antipolar orthorhombic (Pbca) Hf0.5Zr0.5O2 with Ga on 12.5% of the cation sites and compensating vacancies on 3.12% of the O sites, clamped to the polar phase's (001) plane at -2% biaxial strain, in its own lowest orientation, one quasi-random Hf14Zr14Ga4O62 cell | PBEsol (remark: not checked against measurements) | pseudocubic short-axis length: 4.913 angstrom | second-longest pseudocubic lattice parameter: 5.139 angstrom | longest pseudocubic lattice parameter: 5.193 angstrom
orthorhombic antipolar Hf0.75Zr0.25O2 (space group No. 61, Pbca) containing scandium on 6.25% of its cation sites and charge-balancing oxygen vacancies on 1.56% of its O sites, fully relaxed, single Hf23Zr7Sc2O63 SQS | r2SCAN (remark: not checked against measurements) | pseudocubic short-axis length: 5.017 angstrom | second-longest pseudocubic lattice parameter: 5.082 angstrom | longest pseudocubic lattice parameter: 5.232 angstrom
ZrO2 + 12.5 at.% Ce (cation basis), orthorhombic Pbca, antipolar, in-plane cell vectors of the polar phase's (111) plane scaled by -2% biaxial strain, own orientation of lowest energy, one special quasi-random Zr28Ce4O64 cell | LDA (remark: not checked against measurements) | pseudocubic short-axis length: 5.022 angstrom | second-longest pseudocubic lattice parameter: 5.062 angstrom | longest pseudocubic lattice parameter: 5.197 angstrom
antipolar orthorhombic (Pbca) HfO2 with La on 6.25% of cation sites, compensating vacancies on 1.56% and uncompensated vacancies on 3.12% of O sites, fully relaxed, single Hf30La2O61 SQS | r2SCAN (remark: not checked against measurements) | pseudocubic short-axis length: 5.022 angstrom | second-longest pseudocubic lattice parameter: 5.094 angstrom | longest pseudocubic lattice parameter: 5.256 angstrom
charge-compensated Tb-doped tetragonal Hf0.5Zr0.5O2 (P42/nmc) with Tb on 18.8% of cation sites and vacancies on 4.69% of O sites, fully relaxed, single Hf13Zr13Tb6O61 SQS | HSE06 (remark: not checked against measurements; the tetragonal cell is distorted, and is tetragonal only on average; nearer to cubic than to tetragonal) | pseudocubic short-axis length: 5.143 angstrom | second-longest pseudocubic lattice parameter: 5.152 angstrom | longest pseudocubic lattice parameter: 5.153 angstrom
ZrO2 in the centrosymmetric, antipolar orthorhombic Pbca structure, coherent with the (011) plane of the polar phase at +1% biaxial strain, in its own most stable orientation | LDA (remark: not checked against measurements) | pseudocubic short-axis length: 4.989 angstrom | second-longest pseudocubic lattice parameter: 5.041 angstrom | longest pseudocubic lattice parameter: 5.266 angstrom
orthorhombic antipolar Hf0.75Zr0.25O2 (space group No. 61, Pbca) containing yttrium on 12.5% of its cation sites and charge-balancing oxygen vacancies on 3.12% of its O sites, fully relaxed, single Hf21Zr7Y4O62 SQS | r2SCAN | pseudocubic short-axis length: 5.065 angstrom | second-longest pseudocubic lattice parameter: 5.130 angstrom | longest pseudocubic lattice parameter: 5.262 angstrom
tetragonal (P42/nmc) ZrO2 with Ho on 12.5% of the cation sites and compensating vacancies on 3.12% of the O sites, stress-free, one quasi-random Zr28Ho4O62 cell | LDA (remark: not checked against measurements) | pseudocubic short-axis length: 5.066 angstrom | second-longest pseudocubic lattice parameter: 5.070 angstrom | longest pseudocubic lattice parameter: 5.087 angstrom
antipolar Pbca polymorph of ZrO2 containing 3.12% vanadium in its cation sublattice and 1.56% nitrogen in its anion sublattice, fully relaxed, single Zr31VO63N SQS | r2SCAN+rVV10 (remark: not checked against measurements) | pseudocubic short-axis length: 5.021 angstrom | second-longest pseudocubic lattice parameter: 5.076 angstrom | longest pseudocubic lattice parameter: 5.253 angstrom
antipolar orthorhombic (Pbca) Hf0.5Zr0.5O2 with Y on 12.5% of the cation sites and Mo on 6.25% of the cation sites, stress-free, one quasi-random Hf13Zr13Y4Mo2O64 cell | LDA (remark: not checked against measurements) | pseudocubic short-axis length: 4.998 angstrom | second-longest pseudocubic lattice parameter: 5.042 angstrom | longest pseudocubic lattice parameter: 5.211 angstrom
La,Ta:HfO2, orthorhombic Pbcn, 6.25% La + 6.25% Ta on cation sites, in-plane cell vectors of the polar phase's (001) plane scaled by -2% biaxial strain, own orientation of lowest energy, one special quasi-random Hf28La2Ta2O64 cell | PBEsol (remark: not checked against measurements) | pseudocubic short-axis length: 4.955 angstrom | second-longest pseudocubic lattice parameter: 5.146 angstrom | longest pseudocubic lattice parameter: 5.674 angstrom
monoclinic ZrO2, space group P21/c, doped with scandium (12.5% of cation sites) and containing 3.12% compensating oxygen vacancies, in-plane cell vectors of the polar phase's (001) plane scaled by +2% biaxial strain, own orientation of lowest energy, one special quasi-random Zr28Sc4O62 cell | LDA (remark: not checked against measurements) | pseudocubic short-axis length: 5.116 angstrom | second-longest pseudocubic lattice parameter: 5.125 angstrom | longest pseudocubic lattice parameter: 5.251 angstrom